Computed values

compound & system & theory & remark & result \\
\hline
bare Si-Co-Si-terminated CoSi2(111) surface & reaction [C6H5N]H* + HfCl4 → [C6H5N]HfCl3* + HCl at a full inhibitor layer of aniline (bound by aniline → C6H6N* + H*; 3.6 per nm²), A = 1.10 nm² per cell & optB88-vdW//r2SCAN+rVV10 & not checked against measurements; other bonds change too & reaction energy including product desorption, relative to the separated reactants 0.55 eV \\
hydroxylated rutile-type SnO2(110) with 4.7 μ1-OH and 4.7 μ2-OH per nm² & reaction Mo(CO)6 → Mo(CO)5* + CO, A = 1.29 nm² per cell & HSE06-D3(BJ)//r2SCAN+rVV10 & not checked against measurements; sensitive to the slab's thickness & E(adsorbed products) − E(separated reactants) 0.39 eV; reaction energy including product desorption, relative to the separated reactants 0.33 eV \\
model of the native oxide film on cobalt, wurtzite CoO(0001) with bridging OH at a surface density of 5.7 nm⁻² & reaction O-H* + Si(nPr)(OMe)3 → O-Si(nPr)(OMe)2* + MeOH (Si(nPr)(OMe)3 = trimethoxy(propyl)silane), A = 1.40 nm² per cell & HSE06-D3(BJ)//r2SCAN+rVV10 & not checked against measurements & E(adsorbed products) − E(separated reactants) -1.58 eV; reaction energy including product desorption, relative to the separated reactants -0.93 eV; energy required to desorb the gaseous product 0.65 eV \\
clean Cu(100) & reaction Hf(NMe2)4 → Hf(NMe2)3* + NMe2* (Hf(NMe2)4 = tetrakis(dimethylamido)hafnium) at a full inhibitor layer of aniline (bound by aniline → C6H6N* + ½ H2; 3.9 per nm²), A = 1.01 nm² per cell & optB88-vdW//r2SCAN+rVV10 & not checked against measurements; the inhibitors move aside, over an unknown barrier & E(adsorbed products) − E(separated reactants) 0.73 eV \\
amorphous MoO3 slab with a surface OH density of 4.1 per nm², modeling the native oxide on molybdenum & reaction RuCp2 → C10H9Ru* + H* (by C-H scission, and then H2O leaves to the gas, taking the surface's OH with it; RuCp2 = bis(cyclopentadienyl)ruthenium), A = 1.46 nm² per cell & rev-vdW-DF2//r2SCAN+rVV10 & not checked against measurements; a structure isn't fully relaxed; one patch of a glass that a learned potential made; the path was followed in a higher electronic state & E(adsorbed products) − E(separated reactants) -0.84 eV; energy required to desorb the gaseous product 1.61 eV \\
bare W(110) & reaction MoO2(acac)2 → C10H13MoO6* + H* (by C-H scission; MoO2(acac)2 = bis(acetylacetonato)dioxomolybdenum) at a full inhibitor layer of butanethiol (bound by BuSH → C4H9S* + ½ H2; 6.1 per nm²), less one molecule per cell,, 1.48 nm² cell & optB88-vdW//r2SCAN+rVV10 & not checked against measurements; the reference layer relaxed to a lower form & E(adsorbed products) − E(separated reactants) -0.07 eV \\
amorphous Si3N4 with 4.3 F and 4.3 NH per nm² & reaction N-H* + Hf(MeCp)2Me(OMe) → N-Hf(MeCp)2Me* + MeOH (Hf(MeCp)2Me(OMe) = methoxo(methyl)bis(methylcyclopentadienyl)hafnium), 1.16 nm² cell & HSE06-D3(BJ)//r2SCAN+rVV10 & not checked against measurements; its edge-sharing tetrahedra may be unusually reactive; one patch of a glass that a learned potential made; the slab has a lower form & E(adsorbed products) − E(separated reactants) -0.79 eV; reaction energy including product desorption, relative to the separated reactants -0.25 eV; energy required to desorb the gaseous product 0.54 eV \\
native-oxide model for ruthenium consisting of a disordered RuO2 layer on Ru(0001) with 3.8 OH per square nanometre & reaction Ru(chd)(CO)3 → Ru(chd)(CO)2* + CO* (Ru(chd)(CO)3 = tricarbonyl(1,3-cyclohexadiene)ruthenium), A = 1.57 nm² per cell & r2SCAN+rVV10 & not checked against measurements; one patch of a glass that a learned potential made & E(adsorbed products) − E(separated reactants) -0.97 eV \\
Si(100)-(2×1), with one H on each dimer atom, carrying the product of Mo(PhEt)2 → Mo(PhEt)* + PhEt (with further changes of bonds) & reaction MoH2(PhEt)* + H2 → MoH3(PhEt·H)*, 1.18 nm² cell & rev-vdW-DF2//r2SCAN+rVV10 & not checked against measurements; the precursor's own reaction is doubtful & E(adsorbed products) − E(separated reactants) 0.42 eV \\
OH-covered m-HfO2(-111) (terminal hydroxyls: 2.3 nm⁻², bridging hydroxyls: 2.3 nm⁻²) & reaction O-H* + Hf(NMe2)4 → O-Hf(NMe2)3* + HNMe2 (Hf(NMe2)4 = tetrakis(dimethylamido)hafnium) at a full inhibitor layer of (dimethylamino)trimethylsilane (bound by SiMe3(NMe2) + H* → SiC3H9* + C2H7N; 3.1 per nm²), less one molecule per cell,, A = 1.31 nm² per cell & optB88-vdW//r2SCAN+rVV10 & not checked against measurements; a surface atom is drawn up, over an unknown barrier; other bonds change too; the reference layer relaxed to a lower form & reaction energy including product desorption, relative to the separated reactants -1.26 eV \\
a-TiO2 (4.1 OH/nm²) bearing O-MoOCl3* from O-H* + MoOCl4 → O-MoOCl3* + HCl & reaction MoOCl3* + H2 → MoHOCl2* + HCl, A = 1.46 nm² per cell & rev-vdW-DF2//r2SCAN+rVV10 & not checked against measurements; one patch of a glass that a learned potential made & E(adsorbed products) − E(separated reactants) 0.64 eV; reaction energy including product desorption, relative to the separated reactants 0.95 eV; energy required to desorb the gaseous product 0.31 eV \\
bare TiN(100) & reaction Mn(EtCp)2 → C14H17Mn* + H* (by C-H scission, on the surface's metal atoms; Mn(EtCp)2 = bis(ethylcyclopentadienyl)manganese), 1.16 nm² cell & RPBE//r2SCAN+rVV10 & not checked against measurements; the gas's spin state is unsure; the product is barely a minimum & E(adsorbed products) − E(separated reactants) 0.52 eV \\
hydroxylated (0001) surface of wurtzite ZnO with 5.6 bridging OH groups per nm² & reaction Mo(CO)6 → Mo(CO)5* + CO, A = 1.08 nm² per cell & r2SCAN+rVV10 & not checked against measurements; the polar slab has an unscreened field & E(adsorbed products) − E(separated reactants) -0.55 eV; reaction energy including product desorption, relative to the separated reactants -0.20 eV; energy required to desorb the gaseous product 0.35 eV \\
methylated amorphous SiO2 (a model of SiOCH), with 2.8 Si-CH3 and 1.4 OH per nm² & reaction O-H* + Ru(acac)2(CO)2 → O-Ru(acac)(CO)2* + Hacac (Ru(acac)2(CO)2 = bis(acetylacetonato)dicarbonylruthenium) at a full inhibitor layer of acetic acid (bound by AcOH + OH* → C2H3O2* + H2O; 0.7 per nm²), 1.45 nm² cell & HSE06-D3(BJ)//r2SCAN+rVV10 & not checked against measurements; one patch of a glass that a learned potential made; the slab may have a lower form & E(adsorbed products) − E(separated reactants) 0.47 eV; reaction energy including product desorption, relative to the separated reactants 1.36 eV \\
amorphous WO3, OH coverage 4.1 nm⁻² (native WOx model) & reaction Mo(MeCp)(CO)2(NO) → Mo(MeCp)(CO)(NO)* + CO (Mo(MeCp)(CO)2(NO) = dicarbonyl(methylcyclopentadienyl)(nitrosyl)molybdenum), A = 1.46 nm² per cell & r2SCAN+rVV10 & not checked against measurements; one patch of a glass that a learned potential made & E(adsorbed products) − E(separated reactants) 0.17 eV; reaction energy including product desorption, relative to the separated reactants 0.34 eV; energy required to desorb the gaseous product 0.18 eV \\
AlN(0001), with NH2 on three in four of the top Al atoms and NH3 on the rest, carrying the product of N-H* + Ru(dmpd)2 → N-Ru(dmpd)* + Hdmpd & reaction Ru(dmpd)* + H2 → RuH* + Hdmpd, A = 1.00 nm² per cell & HSE06-D3(BJ)//r2SCAN+rVV10 & not checked against measurements; a structure isn't fully relaxed; the polar slab has an unscreened field; the precursor's own reaction is doubtful; the reference surface relaxed to a lower form & reaction energy including product desorption, relative to the separated reactants 2.70 eV; energy required to desorb the gaseous product 2.33 eV \\
H/Si0.5Ge0.5(100)-(2×1) (two H per dimer, one on each atom) & reaction Si-H* + MoO2Cl2 → Si-(MoO2Cl2·H)*, A = 1.22 nm² per cell & HSE06-D3(BJ)//r2SCAN+rVV10 & not checked against measurements; one random arrangement of the alloy & E(adsorbed products) − E(separated reactants) -0.85 eV \\
4H-SiC(0001) surface with each outermost Si atom capped by a single H & reaction Si-H* + Hf(NEtMe)4 → Si-Hf(NEtMe)3* + HNEtMe (Hf(NEtMe)4 = tetrakis(ethylmethylamido)hafnium), A = 1.56 nm² per cell & rev-vdW-DF2//r2SCAN+rVV10 & not checked against measurements; on the hexagonally stacked one of this polytype's two terraces & E(adsorbed products) − E(separated reactants) 0.20 eV; reaction energy including product desorption, relative to the separated reactants 0.64 eV; overall energy change from isolated reactants to isolated products (with annealing of the surface) 0.30 eV; energy required to desorb the gaseous product 0.44 eV \\
hydroxylated monoclinic ZrO2(-111), with 4.5 bridging OH per nm², carrying the product of O-H* + Ru(EtCp)(dmpd) → O-Ru(EtCp)* + Hdmpd & reaction Ru(EtCp)* + H2 → RuH* + EtCpH, 1.33 nm² cell & rev-vdW-DF2//r2SCAN+rVV10 & not checked against measurements & reaction energy including product desorption, relative to the separated reactants 2.78 eV \\
clean Ru(0001) & reaction [C5H6O2]H* + Ru(acac)2(CO)2 → [C5H6O2]Ru(acac)(CO)2* + Hacac (Ru(acac)2(CO)2 = bis(acetylacetonato)dicarbonylruthenium) at a full inhibitor layer of acetylacetone (enol) (bound by Hacac → C5H7O2* + ½ H2; 2.5 per nm²), A = 1.57 nm² per cell & r2SCAN+rVV10 & not checked against measurements & E(adsorbed products) − E(separated reactants) 0.93 eV \\
OH/H2O-terminated GaN(0001), with OH on 3/4 and H2O on 1/4 of the topmost Ga atoms & reaction O-H* + HfCl4 → O-HfCl3* + HCl, A = 1.05 nm² per cell & rev-vdW-DF2//r2SCAN+rVV10 & not checked against measurements; other bonds change too; the polar slab has an unscreened field; the slab has a lower form & E(adsorbed products) − E(separated reactants) -1.71 eV; reaction energy including product desorption, relative to the separated reactants -1.39 eV; energy required to desorb the gaseous product 0.31 eV \\
amorphous Al2O3 with 7.2 OH/nm² & reaction O-H* + MoCl5 → O-MoCl4* + HCl at a full inhibitor layer of phenylphosphonic acid (bound by PhPO3H2 + OH* → PC6H6O3* + H2O; 3.6 per nm²), A = 1.11 nm² per cell & r2SCAN+rVV10 & not checked against measurements; one patch of a glass that a learned potential made; other bonds change too; the slab has a lower form & E(adsorbed products) − E(separated reactants) 1.67 eV; reaction energy including product desorption, relative to the separated reactants 1.84 eV \\
amorphous Ta2O5 with 4.7 OH·nm⁻² following the surface reaction O-H* + Ru(dmpd)2 → O-Ru(dmpd)* + Hdmpd & reaction Ru(dmpd)* + H2 → RuH(dmpd)* + H* (with that H on an atom that held the fragment), A = 1.27 nm² per cell & rev-vdW-DF2//r2SCAN+rVV10 & not checked against measurements; one patch of a glass that a learned potential made; the precursor's own reaction is doubtful; the slab has a lower form & E(adsorbed products) − E(separated reactants) 0.70 eV \\
clean Pt(111) & reaction Ru(tmm)(CO)3 → Ru(tmm)(CO)2* + CO* (Ru(tmm)(CO)3 = tricarbonyl(trimethylenemethane)ruthenium) at a full inhibitor layer of pyridine (bound by pyridine → C5H4N* + ½ H2; 4.2 per nm²), less one molecule per cell,, A = 1.67 nm² per cell & r2SCAN+rVV10 & not checked against measurements; the inhibitors move aside, over an unknown barrier & E(adsorbed products) − E(separated reactants) -1.43 eV \\